| compound | space group | system | functional | remark | result |
|---|---|---|---|---|---|
| Y4Co19Ir | P-6m2 | - | r2SCAN with spin-orbit coupling, self-consistent | - | K (self-consistent r2SCAN+SOC) 6.84 MJ/m³; MAE per magnetic atom (r2SCAN, self-consistent) 0.757 meV |
| Zn₃TeSe₂O₄ | P1 | - | r2SCAN+rVV10 | - | formation energy from the elements -1.1 eV per atom |
| Er₂Al₃N₅ | Pmn2₁ | - | r²SCAN | - | average volume per atom 12 Å³ per atom |
| BaMgAsF | P4/nmm | temperature: 1450, phases: crystal | r2SCAN+rVV10 | - | volume of the crystal at 1450 K from ab initio molecular dynamics 24.83 Å³ per atom |
| Zn3HfS5 | Pmn21 | - | r2SCAN+rVV10 | - | formation energy from the elements -1.2 eV per atom |
| CoPt₂IrTe₆ | P-31m | - | r2SCAN+rVV10 | - | formation energy from the elements -0.2 eV per atom |
| W₂RhZn | Cmme | - | r²SCAN | - | magnetic moment 0.0 μB/atom |
| TiTaBi₂ | P4bm | - | r2SCAN+rVV10 | - | average volume per atom 23 Å³ per atom |
| Nb₃SbS₆ | R-3m | - | r2SCAN+rVV10 | - | calculated band gap 0.0 eV |
| CuHgS₄ | P-4 | - | r2SCAN+rVV10 | - | average volume per atom 20 Å³ per atom |
| GeBr₄ | P-1 | NSP calculation | r2SCAN+rVV10 | - | density 3.88 g cm⁻³; cohesion energy 2.66 eV per atom |
| LiInPo2 | I-42d | - | r2SCAN+rVV10 | - | average volume per atom 36 Å³ per atom |
| MoB₂O₆ | Pmn2₁ | - | HSE06 | - | calculated band gap 4.1 eV |
| MnCo2As | Fm-3m | (331) surface | r²SCAN | - | surface energy 1.7 J/m^2 |
| AgMo2AsS3 | Pm | (102) surface | r2SCAN+rVV10 | perhaps lowered by a distortion | surface energy 1.1 J/m^2 |
| CoGa₂Se₃ | P-3m1 | - | r2SCAN+rVV10 | - | magnetic moment 0.1 μB/atom |
| Y₂ReC₂ | Pnma | - | r²SCAN | - | formation energy from the elements -0.6 eV per atom |
| Ca₅CAs₂ | P2₁/c | - | r2SCAN+rVV10 | - | average volume per atom 25 Å³ per atom |
| Y2MoO5(O2) | P21/c | - | r2SCAN+rVV10 | - | magnetic moment 0.0 μB/atom |
| CoAlB₃O₇(OH) | Fmm2 | - | the RPA on the volume (on r2SCAN's orbitals) | - | V_0 (RPA) 7.12 Å³ per atom |
| Cu3Mg3MnO8 | C2/m | - | HSE06 | - | calculated band gap 3.0 eV |
| Hf₂NbO₆ | P2₁/c | - | r²SCAN | - | density 8.86 g cm⁻³; ΔE vs. competing phases 26 meV/atom; cohesion energy 7.46 eV per atom; DOS at E_F 0.04 per eV per atom |
| Y₂Pt₂Te₅ | P2₁/m | - | r2SCAN+rVV10 | - | average volume per atom 30 Å³ per atom |
| Sc4CS3 | P2/c | - | r²SCAN | - | average volume per atom 17 Å³ per atom |